LaCuSTe (P21/c) was studied in PET-MAD-S 1.6+D3(BJ) (machine-learned potential), where its B0 equals 67 GPa.
TaVN (P3m1) was studied in PET-OMat-S (machine-learned potential), where its B0 equals 233 GPa.
Within MACE-MPA-0 (machine-learned potential), MgSc6Cu5 (Cmmm) is found to have a B0 of 71 GPa.
Zr4CuSe4S4 (F-43m) was studied in SevenNet-l3i5 (machine-learned potential), where its B0 equals 59 GPa.
Within DFT (r2SCAN), gamma-nickel orthosilicate is found to have a B0 of 228 GPa. Experimentally, Ni2SiO4 (Fd-3m) has a bulk modulus of 214 GPa (γ (spinel), 298 K, isothermal).
NiPd3Au2Zn2 (Fmmm) was studied in SevenNet-l3i5 (machine-learned potential), where its B0 equals 152 GPa.
Within DFT-PBEsol, Ru2Co3Ni (P3m1) is found to have a B0 of 257 GPa.
ordered Cd0.75Zn0.25Te0.75Se0.25 (Cm) was studied in Stillinger-Weber (force field), where its B0 equals 48 GPa.
ordered Ta0.75Nb0.25P (Imm2) was studied in PET-OMat-S (machine-learned potential), where its B0 equals 197 GPa.
Within MACE-MPA-0 (machine-learned potential), CrRu2Zn (P4/mmm) is found to have a B0 of 210 GPa.
Within DFT-PBEsol, Cs3Au2Br (P4/mmm) is found to have a B0 of 15 GPa.
Within PET-OMAD-S (machine-learned potential), BaSr5N3H3 (P31m) is found to have a B0 of 37 GPa.